Calculations on the reaction AlCl3* → AlCl2* + Cl* on Al/Sc-terminated Al3Sc(111) precovered with 10.3 Sc per nm² (1.16 nm² cell) with optB88-vdW//rev-vdW-DF2 (remark: the same calculation in rev-vdW-DF2 missed its lab check on clean surfaces' barriers; the program warned about an electronic state; an adsorbed state may be short-lived; it may split as it lands; the surface itself rearranges) yield an ETS − EIS, with the adsorbed reactant as initial state of 0.17 eV.

Calculations on RuCl2(CO)3* dissociation into RuCl2(CO)2* and CO* on Cl-precovered Ru(0001) (3.9 Cl/nm²) (supercell area of 1.02 nm²) with optB88-vdW//rev-vdW-DF2 (remark: the same calculation in rev-vdW-DF2 missed its lab check on clean surfaces' barriers; the layer rearranges into a higher form than its reference, and a lower one may exist; the saddle has no imaginary mode on a rigid slab) yield an ETS − EIS, with the adsorbed reactant as initial state of 0.23 eV.

Calculations on the reaction Rh(Me-amd)(CO)2* → Rh(CO)2* + Me-amd* on Rh(111) precovered with 23.5 B per nm² (1.57 nm² cell, Me-amd: N,N'-dimethylacetamidinate) with optB88-vdW//rev-vdW-DF2 (remark: the same calculation in rev-vdW-DF2 missed its lab check on clean surfaces' barriers; the surface itself rearranges; an adsorbed state may be short-lived; the layer has a lower arrangement that the search missed; the search may have missed a lower arrangement of the layer; DFT didn't follow the whole path) yield an ETS − EIS, with the adsorbed reactant as initial state of 0.52 eV.

Calculations on CH3CH2CH2* → CH3CHCH2* + H* on the Al-terminated D0₂₃ ZrAl3(110) surface with optB88-vdW//rev-vdW-DF2 (remark: the same calculation in rev-vdW-DF2 missed its lab check) yield an ETS − EIS, with the adsorbed reactant as initial state of 1.09 eV.

With RPBE//rev-vdW-DF2, we obtain for the reaction Hf(N(CH3)2)2(NH2)(Cp)* → Hf(N(CH3)2)2Cp(NH)* + H* on Hf/N-terminated HfN(100) (remark: the barrier may be too low, as DFT didn't follow the whole path) an ETS − EIS, with the adsorbed reactant as initial state of 0.82 eV.

With r²SCAN+rVV10//rev-vdW-DF2, we obtain for the reaction Ti(CH3)2Cp2* → Ti(CH2)(CH3)Cp2* + H* on Si-terminated C54-TiSi2(111) precovered with 5.5 I per nm² (supercell area of 1.82 nm²) (remark: the same calculation in rev-vdW-DF2 missed its lab check on clean surfaces' barriers; the surface itself rearranges; the layer rearranges into a higher form than its reference, and a lower one may exist) an ETS − EIS, with the adsorbed reactant as initial state of 1.32 eV.

Calculations on the reaction SiI3OCH3* → SiI2OCH3* + I* on Si-terminated NbSi2(10-12) precovered with 11.7 O per nm² (1.53 nm² cell) with RPBE//rev-vdW-DF2 (remark: the surface itself rearranges; the layer has a lower arrangement that the search missed; the layer rearranges into a higher form than its reference, and a lower one may exist; may include a further rebuilding of the surface; the reactant is unbound in this method, so this means little) yield an ETS − EIS, with the adsorbed reactant as initial state of 0.89 eV.

Calculations on adsorbed Al(CH3)3 splitting into adsorbed Al(CH3)2 and CH3 on θ-CuAl2(101) (Al/Cu-terminated) with rev-vdW-DF2 (remark: this method missed its lab check; it probably has a faster way to split) yield an ETS − EIS, with the adsorbed reactant as initial state of 0.02 eV and an apparent activation energy relative to the gas-phase reactant of -0.85 eV.

With RPBE//rev-vdW-DF2, we obtain for WOF4* dissociation into WF4* and O* on the Si-terminated (112) surface of tetragonal WSi2 with 6.4 preadsorbed Cl atoms per nm² (supercell area of 1.24 nm²) (remark: the surface itself rearranges; the layer has a lower arrangement that the search missed; the saddle has no imaginary mode on a rigid slab; may include a further rebuilding of the surface; the reactant is unbound in this method, so this means little) an ETS − EIS, with the adsorbed reactant as initial state of 2.94 eV.

With RPBE//rev-vdW-DF2, we obtain for dissociation of adsorbed cyclo[C(CCH3)CHCHCHCH] into cyclo[C(CCH2)CHCHCHCH]* and H* on Co/Si-terminated CoSi2(110) (remark: the surface itself rearranges) an ETS − EIS, with the adsorbed reactant as initial state of 0.97 eV.

Calculations on IrO(hfac)* dissociation to IrO* + hfac* on the (100) face of iridium (hfac: hexafluoroacetylacetonate) with RPBE//rev-vdW-DF2 (remark: the saddle is mainly another motion than the bond's breaking) yield an ETS − EIS, with the adsorbed reactant as initial state of 0.31 eV.

With optB88-vdW//rev-vdW-DF2, we obtain for CH2CH* dissociation to CH2C* + H* on the Ti5Si3(0001) surface exposing both Si and Ti (remark: the same calculation in rev-vdW-DF2 missed its lab check; the program warned about an electronic state) an ETS − EIS, with the adsorbed reactant as initial state of 0.76 eV.

With optB88-vdW//rev-vdW-DF2, we obtain for the reaction Si2H6* → SiH3SiH2* + H* on Si-terminated Mo3Si(110) precovered with 7.4 Br per nm² (1.35 nm² cell) (remark: the same calculation in rev-vdW-DF2 missed its lab check on clean surfaces' barriers; the layer rearranges into a higher form than its reference, and a lower one may exist) an ETS − EIS, with the adsorbed reactant as initial state of 1.11 eV and an apparent activation energy relative to the gas-phase reactant of 0.70 eV.

Calculations on the reaction CH3OH* → CH3* + OH* on Mo(110) precovered with 8.0 O per nm² (1.12 nm² cell) with optB88-vdW//rev-vdW-DF2 (remark: the same calculation in rev-vdW-DF2 missed its lab check on clean surfaces' barriers) yield an ETS − EIS, with the adsorbed reactant as initial state of 1.14 eV, a reverse activation barrier from the separately adsorbed products of 2.32 eV and an ETS(covered) − ETS(clean), both relative to the gas phase of 0.02 eV.

Calculations on the reaction Al(CH3)2Cl* → Al(CH3)2* + Cl* on Al-terminated γ-TiAl(110) precovered with 8.8 CH3 per nm² (supercell area of 1.37 nm²) with RPBE//rev-vdW-DF2 (remark: the surface itself rearranges; the layer rearranges into a lower form than its reference; an adsorbed state may be short-lived; the layer has a lower arrangement that the search missed; the barrier may be too high, as the path starts above the reactants' lowest state; the saddle has no imaginary mode on a rigid slab; counts from the reactant's rearranged layer; the top may be too high, as its layer is in a higher form than the reactant's; the search may have missed a lower arrangement of the layer; may include a further rebuilding of the surface; the layer is metastable; the reactant is unbound in this method, so this means little) yield an ETS − EIS, with the adsorbed reactant as initial state of 1.48 eV.

Calculations on the elementary step SiH2Cl2* → SiH2Cl* + Cl* on TaSi2(10-12) (Si termination) with N(CH3)2 pre-adsorbed at 3.9 per nm² (supercell area of 1.53 nm²) with RPBE//rev-vdW-DF2 (remark: an adsorbed state may be short-lived; it may split as it lands; the layer rearranges into a higher form than its reference, and a lower one may exist; further bonds break past the saddle; the reactant is unbound in this method, so this means little) yield an ETS − EIS, with the adsorbed reactant as initial state of 1.70 eV.

Calculations on the NiSi(010) surface step SiCl2I(ad) → SiCl2(ad) + I(ad) (Ni/Si-terminated, cell edges b < a < c) with rev-vdW-DF2 (remark: this method missed its lab check) yield an ETS − EIS, with the adsorbed reactant as initial state of 0.08 eV.

With rev-vdW-DF2, we obtain for the reaction CH3CHCH* → CH3CCH* + H* on Al-terminated NiAl(100) (remark: this method missed its lab check) an ETS − EIS, with the adsorbed reactant as initial state of 0.39 eV.

With rev-vdW-DF2, we obtain for Al–(Me-amd) bond cleavage in Al(Me-amd)(CH3)2* on Al-terminated Ni2Al3(10-11), giving Al(CH3)2* + Me-amd* (Me-amd: N,N'-dimethylacetamidinate) (remark: this method missed its lab check) an ETS − EIS, with the adsorbed reactant as initial state of 0.53 eV and an apparent activation energy relative to the gas-phase reactant of -1.73 eV.

With RPBE//rev-vdW-DF2, we obtain for the reaction Mo(C6H6)2* → Mo(cyclo[CCHCHCHCHCH])(C6H6)* + H* on Si-terminated tetragonal MoSi2(112) precovered with 3.6 N(CH3)2 per nm² (supercell area of 1.65 nm²) (remark: the surface itself rearranges; the reactant is unbound in this method, so this means little) an ETS − EIS, with the adsorbed reactant as initial state of 2.87 eV.

With RPBE//rev-vdW-DF2, we obtain for H loss from SiH3OCH(CH2N(CH3)2)(CH3)* to give SiH2OCH(CH2N(CH3)2)(CH3)* + H* on the Ni(111) facet (remark: the path may rise further; it probably has a faster way to split; only an estimate, as no saddle converged; the reactant is unbound in this method, so this means little) an ETS − EIS, with the adsorbed reactant as initial state of 0.53 eV.

Calculations on the reaction Hf(N(CH3)2)2(Cp)* → Hf(N(CH3)2)(Cp)* + N(CH3)2* on Si-terminated HfSi(210) (axes b < c < a) with RPBE//rev-vdW-DF2 yield an ETS − EIS, with the adsorbed reactant as initial state of 0.88 eV.

Calculations on CH3NC(CH3)O* → CH3C(O)NCH2* + H* on Co(0001) with rev-vdW-DF2 (remark: this method missed its lab check) yield an ETS − EIS, with the adsorbed reactant as initial state of 0.68 eV.

Calculations on the reaction AlH(CH3)2* → Al(CH3)2* + H* on Al/Co-terminated CoAl(110) precovered with 6.6 Cl per nm² (0.91 nm² cell) with r²SCAN+rVV10//rev-vdW-DF2 (remark: the same calculation in rev-vdW-DF2 missed its lab check on clean surfaces' barriers; the slab's lower magnetic state isn't used) yield an ETS − EIS, with the adsorbed reactant as initial state of 0.22 eV, a reverse activation barrier from the separately adsorbed products of 0.56 eV and an apparent activation energy relative to the gas-phase reactant of -2.04 eV.

Calculations on the dissociation of adsorbed H2 into 2 adsorbed H on Al-terminated RuAl(100) precovered with Cl at 5.6 atoms/nm² (supercell area of 1.07 nm²) with optB88-vdW//rev-vdW-DF2 (remark: the same calculation in rev-vdW-DF2 missed its lab check on clean surfaces' barriers; the search may have missed a lower arrangement of the layer) yield an ETS − EIS, with the adsorbed reactant as initial state of 1.08 eV, a reverse activation barrier from the separately adsorbed products of 1.45 eV, an apparent activation energy relative to the gas-phase reactant of 0.88 eV and an ETS(covered) − ETS(clean), both relative to the gas phase of 0.02 eV.

With RPBE//rev-vdW-DF2, we obtain for the dissociation of adsorbed H2 into 2 adsorbed H on Al-terminated Al3Ta(110) precovered with I at 2.9 atoms/nm² (supercell area of 1.4 nm²) (remark: the saddle is mainly another motion than the bond's breaking) an ETS − EIS, with the adsorbed reactant as initial state of 0.82 eV, a reverse activation barrier from the separately adsorbed products of 1.27 eV and an apparent activation energy relative to the gas-phase reactant of 0.85 eV.

With r²SCAN+rVV10//rev-vdW-DF2, we obtain for splitting of Ni(CH2CHCH2)* into Ni* and CH2CHCH2* on Si-terminated NiSi2(111) precovered by 7.8 Si per square nanometre (supercell area of 1.15 nm²) (remark: the same calculation in rev-vdW-DF2 missed its lab check on clean surfaces' barriers; the surface itself rearranges; the saddle has no imaginary mode on a rigid slab; DFT didn't follow the whole path) an ETS − EIS, with the adsorbed reactant as initial state of 1.36 eV and a reverse activation barrier from the separately adsorbed products of 1.95 eV.